r2SCAN+rVV10 predicts that CoZnSb in F-43m has a N(E) within ~0.4 eV of E_F of 0.725 states/eV per atom.

r²SCAN predicts that a neutral vacancy on the Cu sublattice (V_Cu) in TiCu2Ge in P4/mmm, No. 123 (periodic cell with 32 atoms) has a N(E) within ~0.4 eV of E_F of 0.553 states/eV per atom.

r²SCAN gives a Ta atom occupying a Ti lattice site (Ta_Ti) in a sheet of TiS2 (dopant: Ta, 11.1%) a N(E) within ~0.4 eV of E_F of 0.347 states/eV per atom.

GGA-PBEsol gives a Ca atom occupying a Mg lattice site (Ca_Mg) in MgRh2 in Fd-3m, No. 227 (1-in-8 replacement) a N(E) within ~0.4 eV of E_F of 1.001 states/eV per atom.

r2SCAN+D3(BJ) gives an O atom occupying a F lattice site (O_F) (site 4 of 6) in Ta2AgF12 in P-1, No. 2 (1-in-24 replacement) a N(E) within ~0.4 eV of E_F of 0.118 states/eV per atom.

vdW-DF2 predicts that PbSiGe2 in Amm2, No. 38 has a N(E) within ~0.4 eV of E_F of 0.204 states/eV per atom.

r²SCAN gives an In atom occupying a Sn lattice site (In_Sn) (site 2 of 2) in MgSn3 in I4/mmm, No. 139 (1-in-24 replacement) a N(E) within ~0.4 eV of E_F of 0.460 states/eV per atom.

HSE12s predicts that a neutral vacancy on the Au sublattice (V_Au) in La2Rh2Au in P4/mbm, No. 127 (periodic cell with 30 atoms) has a N(E) within ~0.4 eV of E_F of 0.476 states/eV per atom.

HSE gives a Cd atom occupying an Al lattice site (Cd_Al) (12-fold site) in IrCuAl2 in Cmme, No. 67 (1-in-24 replacement) a N(E) within ~0.4 eV of E_F of 0.040 states/eV per atom.

r²SCAN predicts that a P atom occupying a S lattice site (P_S) (next to 2 Cu and 2 Fe) in CuFe2S3 in Pnma, No. 62 (1-in-12 replacement) (remark: doubtful: the run may have ended in a false, metastable or unconverged electronic or spin state) has a N(E) within ~0.4 eV of E_F of 0.696 states/eV per atom.

r2SCAN+D3(BJ)-ATM gives Ca substituting for Sr (site 1 of 2) in Sr3Zr2RuO9 in P4/mmm (1 in 6) a N(E) within ~0.4 eV of E_F of 0.131 states/eV per atom, a spin polarization near E_F of -82.06 %, a net spin magnetization integrated over the cell of 4.08 μB and a highest spin magnetic moment among all atomic sites of 1.264 μB.

r²SCAN gives In substituting for Al in Ti3AlC in R-3m (1 in 7) a N(E) within ~0.4 eV of E_F of 0.652 states/eV per atom.

HSE gives Pt5NiCu6 in Immm a N(E) within ~0.4 eV of E_F of 0.477 states/eV per atom.

r²SCAN gives a Cu atom occupying a Ni lattice site (Cu_Ni) (site 3 of 4) in RuNi in P3m1, No. 156 (dopant: Cu, 6.25%) a N(E) within ~0.4 eV of E_F of 1.232 states/eV per atom.

r²SCAN predicts that Ta2MoO6 in C2/m, No. 12 has a N(E) within ~0.4 eV of E_F of 0.402 states/eV per atom, a spin polarization near E_F of 6.03 % and a highest spin magnetic moment among all atomic sites of 2.038 μB.

GGA-PBEsol gives a neutral vacancy on the S sublattice (V_S) in UAsS in I4/mmm, No. 139 (periodic cell with 30 atoms) a N(E) within ~0.4 eV of E_F of 1.802 states/eV per atom, a spin polarization near E_F of 67.81 % and a highest spin magnetic moment among all atomic sites of 1.903 μB.

r2SCAN+D3(BJ) predicts that a Sb atom occupying a Sn lattice site (Sb_Sn) in HfTaSn2S8 in C2/m, No. 12 (1-in-4 replacement) has a N(E) within ~0.4 eV of E_F of 0.296 states/eV per atom.

GGA-PBEsol predicts that a Ni atom occupying a Co lattice site (Ni_Co) in V6MnCo in P4/mmm, No. 123 (1-in-4 replacement) has a N(E) within ~0.4 eV of E_F of 0.892 states/eV per atom.

r²SCAN gives a N atom occupying a S lattice site (N_S) in Sc5Sb3S in P-31m, No. 162 (1-in-6 replacement) a N(E) within ~0.4 eV of E_F of 0.690 states/eV per atom.

BEEF-vdW gives a neutral Si-on-Ir antisite in SrIrSi in P4/nmm (24-atom cell) a N(E) within ~0.4 eV of E_F of 0.526 states/eV per atom.

r²SCAN gives Sn4Ge2PbSi in Cm a N(E) within ~0.4 eV of E_F of 0.079 states/eV per atom and an enthalpy of mixing ΔH_mix from the R-3m end members Sn2GeSi and Sn2GePb of -3.561 meV/atom.

r2SCAN+rVV10 predicts that a neutral O interstitial in Ta8Nb in I4/mmm (27-atom cell) has a N(E) within ~0.4 eV of E_F of 1.080 states/eV per atom.

GGA-PBEsol predicts that PdAu2Sn4 in P-1, No. 2 has a N(E) within ~0.4 eV of E_F of 0.360 states/eV per atom.

HSE gives Li7Mn5O12 in P2/m, No. 10 (remark: doubtful: the cells may be in different spin or electronic states, so their differences needn't come from the stated change) a N(E) within ~0.4 eV of E_F of 0.080 states/eV per atom and a spin polarization near E_F of -100 %.

SCAN+rVV10 gives PdTl2F5 in P4/mmm (remark: doubtful: the k-mesh, or the interpolation on it, may be too coarse) a N(E) within ~0.4 eV of E_F of 0.096 states/eV per atom.

HISS gives a Hf atom occupying a Ti lattice site (Hf_Ti) in La3TiSb5 in P63/mcm, No. 193 (1-in-4 replacement) (remark: doubtful) a N(E) within ~0.4 eV of E_F of 0.244 states/eV per atom.

r²SCAN gives HfSn7B4N4 in Cm a N(E) within ~0.4 eV of E_F of 0.249 states/eV per atom.

GGA-PBEsol predicts that neutral interstitial H (H_i) in Ta3W2 in I4/mmm, No. 139 (periodic cell with 25 atoms) has a N(E) within ~0.4 eV of E_F of 0.808 states/eV per atom.

optPBE-vdW predicts that a Ge atom occupying an Al lattice site (Ge_Al) (14-fold site) in V2Al3 in C2/m, No. 12 (dopant: Ge, 5.56%) (remark: doubtful: the average over energy may be far from the value at the Fermi level itself, and can even change the other way) has a N(E) within ~0.4 eV of E_F of 0.505 states/eV per atom.

HSEsol gives a neutral Ta vacancy (site 1 of 3) in a sheet of Ta3WSe8 (36-atom cell) a N(E) within ~0.4 eV of E_F of 0.325 states/eV per atom.

HSE gives Ga substituting for Si in Cu5Si2S7 in P1 (1 in 4) a N(E) within ~0.4 eV of E_F of 0.344 states/eV per atom.

WC gives the neutral Mg self-interstitial (Mg_i) in Ba3SrMg8 in R3m, No. 160 (periodic cell with 48 atoms) a N(E) within ~0.4 eV of E_F of 0.822 states/eV per atom.